PBE+D3(BJ) run on (001)-oriented orthorhombic MgSn2O5 surface (space group #63), 10.2 Å thick film finished: electron affinity χ = 5.43 eV
PBE run on (100)-oriented tetragonal WO3 surface (space group #130), 13.2 Å thick film finished: electron affinity χ = 7.38 eV; vs experiment: WO3 (P21/c): electron affinity 6.4 eV